{"compound": "CoNiFeCu", "space_group": "Pmn21", "system": "2 + 2 superlattice", "method": "PET-OMat-S (machine-learned potential)", "bulk modulus [GPa]": 147}
{"compound": "La2Pt2CuAuZn4", "space_group": "P-4m2", "system": "1 + 1 superlattice", "method": "PET-OMAD-S (machine-learned potential)", "remark": "doubtful: it relaxed to a cell whose proportions differ from the given one's by over 8%", "bulk modulus [GPa]": 94}
{"compound": "MgNbFeCo", "space_group": "P4/mmm", "system": "2 + 2 superlattice", "method": "DFT (r2SCAN)", "bulk modulus [GPa]": 178}
{"compound": "LaZrP2", "space_group": "R-3m", "method": "PET-OMat-S (machine-learned potential)", "bulk modulus [GPa]": 97}
{"compound": "Ag2AuIn", "space_group": "P3m1", "method": "PET-OMAD-S (machine-learned potential)", "bulk modulus [GPa]": 100}
{"compound": "Ni4CuAgPb2", "space_group": "Pmm2", "system": "1 + 1 superlattice", "method": "MACE-MPA-0 (machine-learned potential)", "bulk modulus [GPa]": 103}
{"compound": "BaAg2ZnGe", "space_group": "Imm2", "method": "PET-OMat-S (machine-learned potential)", "remark": "doubtful: it relaxed to a cell whose proportions differ from the given one's by over 8%", "bulk modulus [GPa]": 50}
{"compound": "MoW", "space_group": "P4/nmm", "system": "2 + 2 superlattice", "method": "DFT-PBEsol", "bulk modulus [GPa]": 302}
{"compound": "Zr4IrCu", "space_group": "P4/mmm", "method": "MACE-MPA-0 (machine-learned potential)", "bulk modulus [GPa]": 146}
{"compound": "TaNbCo4", "space_group": "F-43m", "system": "1 + 1 superlattice", "method": "SevenNet-0 (machine-learned potential)", "bulk modulus [GPa]": 208}
{"compound": "RuWO4", "space_group": "P-421m", "system": "2 + 2 superlattice", "method": "PET-OMat-S (machine-learned potential)", "bulk modulus [GPa]": 235}
{"compound": "Pd2AlGa", "space_group": "P4/mmm", "system": "1 + 1 superlattice", "method": "rev-vdW-DF2", "bulk modulus [GPa]": 143}
{"compound": "BaSrO2", "space_group": "P-6m2", "system": "1 + 1 superlattice", "method": "WC", "bulk modulus [GPa]": 89}
{"compound": "Rh2Ag", "space_group": "P-3m1", "method": "hybrid DFT (HSE06)", "bulk modulus [GPa]": 185}
{"compound": "LaAlY2Ag4", "space_group": "P4/mmm", "system": "1 + 1 superlattice", "method": "PET-OMat-S (machine-learned potential)", "bulk modulus [GPa]": 59}
{"compound": "Ca2Pd2In", "space_group": "Immm", "method": "PET-OMAD-S (machine-learned potential)", "bulk modulus [GPa]": 66}